formula; symmetry; case; method; remark; result
Ru2Al4Si; Pnma; (101) surface; DFT-r2SCAN; -; specific surface energy 1.7 J m-2
SrTi2SnO6; I4mm; pair: Sn Sr; a learned potential, in random cells that it relaxed and DFT didn't; -; ordering energy ΔE_ord from a machine-learned interatomic potential, in cells optimised with that potential and not with DFT 0.0 meV atom⁻¹
(21-31)-oriented Gd3LuGe4O14 surface; R-3m; -; DFT-r2SCAN; may be polar; specific surface energy 1.5 J m-2
(212)-oriented CaMn4O5 surface; P-1; -; r²SCAN+U; -; specific surface energy 0.8 J m-2